Computed values

We ran r2SCAN molecular dynamics on the recoil ejection of Mo from the surface of initially bare Mo(110), then modified (added H: 3.6 per nm²) (kick along the outward normal to the Mo atom, which has 10 Mo-Mo and 1 Mo-H bonds to the surface and lies 1.07 Å below the highest atom, 0.84 nm² cell at 0 K, one trajectory after a recoil of 8.206 eV) and found that its maximum attractive force on the departing Mo atom is 2.84 eV/Å, its upward shift of the molybdenum atom where the force is largest is 0.72 Å, its polar angle of the outgoing velocity as the Mo comes free is 9 °, its surface-parallel component of the Mo kinetic energy at escape is 0.01 eV, its slab KE as Mo clears the surface is 0.27 eV and its maximum substrate atom displacement at the moment of Mo escape is 0.27 Å.